| Crystal | Case | Method | Result |
|---|---|---|---|
| isolated neutral Sc–Br atom pair | lowest-lying electronic state obtained | scalar-relativistic r2SCAN | E(next) − E(lowest) for the electron configurations found at R = 1.5 Å 0.47 eV; E(next) − E(lowest) for the electron configurations found at R = 1.6 Å 0.46 eV; E(next) − E(lowest) for the electron configurations found at R = 1.8 Å 0.26 eV; E(next) − E(lowest) for the electron configurations found at R = 2 Å 0.03 eV; E(next) − E(lowest) for the electron configurations found at R = 2.2 Å 0.31 eV |
| isolated neutral B–Pd atom pair | lowest-lying electronic state obtained | scalar-relativistic r2SCAN | E(next) − E(lowest) for the electron configurations found at R = 0.7 Å 0.40 eV |
| isolated neutral Cl–Br atom pair | lowest-lying electronic state obtained | scalar-relativistic r2SCAN | E(next) − E(lowest) for the electron configurations found at R = 0.8 Å 0.21 eV |
| an isolated pair of neutral Sr and Rh atoms | lowest electronic state found | scalar-relativistic r2SCAN | E(next) − E(lowest) for the electron configurations found at R = 0.3 Å 0.52 eV; E(next) − E(lowest) for the electron configurations found at R = 0.35 Å 1 eV; E(next) − E(lowest) for the electron configurations found at R = 0.4 Å 0.74 eV; E(next) − E(lowest) for the electron configurations found at R = 0.45 Å 0.87 eV; E(next) − E(lowest) for the electron configurations found at R = 0.5 Å 0.46 eV; E(next) − E(lowest) for the electron configurations found at R = 0.6 Å 0.89 eV |
| an isolated pair of neutral Br and Y atoms | lowest electronic state found | scalar-relativistic r2SCAN | E(next) − E(lowest) for the electron configurations found at R = 1.3 Å 0.57 eV; E(next) − E(lowest) for the electron configurations found at R = 1.4 Å 0.12 eV; E(next) − E(lowest) for the electron configurations found at R = 1.5 Å 0.22 eV; E(next) − E(lowest) for the electron configurations found at R = 1.6 Å 0.38 eV; E(next) − E(lowest) for the electron configurations found at R = 1.8 Å 0.46 eV; E(next) − E(lowest) for the electron configurations found at R = 2 Å 0.38 eV |
| isolated neutral He–Cu atom pair | lowest-lying electronic state obtained | scalar-relativistic r2SCAN | E(next) − E(lowest) for the electron configurations found at R = 0.05 Å 0.40 eV; E(next) − E(lowest) for the electron configurations found at R = 0.07 Å 0.41 eV; E(next) − E(lowest) for the electron configurations found at R = 0.1 Å 0.37 eV; E(next) − E(lowest) for the electron configurations found at R = 0.125 Å 0.37 eV; E(next) − E(lowest) for the electron configurations found at R = 0.15 Å 0.40 eV; E(next) − E(lowest) for the electron configurations found at R = 0.2 Å 0.51 eV |
| an isolated pair of neutral Ti and La atoms | lowest electronic state found | scalar-relativistic r2SCAN | E(next) − E(lowest) for the electron configurations found at R = 0.45 Å 0.20 eV; E(next) − E(lowest) for the electron configurations found at R = 1 Å 0.29 eV; E(next) − E(lowest) for the electron configurations found at R = 1.1 Å 0.38 eV; E(next) − E(lowest) for the electron configurations found at R = 1.2 Å 0.02 eV; E(next) − E(lowest) for the electron configurations found at R = 1.3 Å 0.06 eV; E(next) − E(lowest) for the electron configurations found at R = 1.4 Å 0.28 eV |
| isolated neutral He–Ti atom pair | lowest-lying electronic state obtained | scalar-relativistic r2SCAN | E(next) − E(lowest) for the electron configurations found at R = 0.9 Å 0.31 eV; E(next) − E(lowest) for the electron configurations found at R = 1 Å 0.04 eV; E(next) − E(lowest) for the electron configurations found at R = 1.1 Å 0.19 eV; E(next) − E(lowest) for the electron configurations found at R = 1.2 Å 0.37 eV; E(next) − E(lowest) for the electron configurations found at R = 1.3 Å 0.51 eV; E(next) − E(lowest) for the electron configurations found at R = 1.4 Å 0.61 eV |
| isolated neutral Rh–Pd atom pair | lowest-lying electronic state obtained | scalar-relativistic r2SCAN | E(next) − E(lowest) for the electron configurations found at R = 1.8 Å 0.37 eV; E(next) − E(lowest) for the electron configurations found at R = 2 Å 0.26 eV; E(next) − E(lowest) for the electron configurations found at R = 2.2 Å 0.01 eV |
| isolated neutral Al–Sc atom pair | lowest-lying electronic state obtained | scalar-relativistic r2SCAN | E(next) − E(lowest) for the electron configurations found at R = 1 Å 0.56 eV; E(next) − E(lowest) for the electron configurations found at R = 1.1 Å 0.02 eV; E(next) − E(lowest) for the electron configurations found at R = 1.2 Å 0.58 eV; E(next) − E(lowest) for the electron configurations found at R = 1.3 Å 0.77 eV; E(next) − E(lowest) for the electron configurations found at R = 1.4 Å 0.77 eV; E(next) − E(lowest) for the electron configurations found at R = 1.5 Å 0.66 eV |
| isolated neutral Fe–Cd atom pair | lowest-lying electronic state obtained | scalar-relativistic r2SCAN | E(next) − E(lowest) for the electron configurations found at R = 2.6 Å 0.07 eV |
| isolated neutral H–Fe atom pair | lowest-lying electronic state obtained | scalar-relativistic r2SCAN | E(next) − E(lowest) for the electron configurations found at R = 0.25 Å 0.61 eV; E(next) − E(lowest) for the electron configurations found at R = 0.3 Å 0.57 eV; E(next) − E(lowest) for the electron configurations found at R = 0.35 Å 0.46 eV; E(next) − E(lowest) for the electron configurations found at R = 0.4 Å 0.31 eV; E(next) − E(lowest) for the electron configurations found at R = 0.45 Å 0.13 eV; E(next) − E(lowest) for the electron configurations found at R = 0.5 Å 0.03 eV |
| an isolated pair of neutral V and Rh atoms | lowest electronic state found | scalar-relativistic r2SCAN | E(next) − E(lowest) for the electron configurations found at R = 0.45 Å 0.88 eV; E(next) − E(lowest) for the electron configurations found at R = 0.5 Å 0.14 eV; E(next) − E(lowest) for the electron configurations found at R = 0.6 Å 0.21 eV; E(next) − E(lowest) for the electron configurations found at R = 0.7 Å 0.50 eV; E(next) − E(lowest) for the electron configurations found at R = 0.8 Å 0.79 eV; E(next) − E(lowest) for the electron configurations found at R = 0.9 Å 0.55 eV |
| isolated neutral La–Pt atom pair | lowest-lying electronic state obtained | scalar-relativistic r2SCAN | E(next) − E(lowest) for the electron configurations found at R = 1.1 Å 0.34 eV; E(next) − E(lowest) for the electron configurations found at R = 1.2 Å 0.43 eV; E(next) − E(lowest) for the electron configurations found at R = 1.3 Å 0.41 eV; E(next) − E(lowest) for the electron configurations found at R = 1.4 Å 0.31 eV; E(next) − E(lowest) for the electron configurations found at R = 1.5 Å 0.16 eV; E(next) − E(lowest) for the electron configurations found at R = 1.6 Å 0.01 eV |
| isolated neutral Fe–Hg atom pair | lowest-lying electronic state obtained | scalar-relativistic r2SCAN | E(next) − E(lowest) for the electron configurations found at R = 0.5 Å 0.85 eV; E(next) − E(lowest) for the electron configurations found at R = 0.6 Å 0.52 eV; E(next) − E(lowest) for the electron configurations found at R = 0.7 Å 0.43 eV; E(next) − E(lowest) for the electron configurations found at R = 0.8 Å 0.43 eV; E(next) − E(lowest) for the electron configurations found at R = 0.9 Å 0.30 eV; E(next) − E(lowest) for the electron configurations found at R = 1 Å 0.02 eV |
| isolated neutral O–Sn atom pair | lowest-lying electronic state obtained | scalar-relativistic r2SCAN | E(next) − E(lowest) for the electron configurations found at R = 0.45 Å 0.87 eV; E(next) − E(lowest) for the electron configurations found at R = 0.5 Å 0.67 eV; E(next) − E(lowest) for the electron configurations found at R = 0.6 Å 0.74 eV; E(next) − E(lowest) for the electron configurations found at R = 1 Å 0.65 eV; E(next) − E(lowest) for the electron configurations found at R = 1.1 Å 0.81 eV |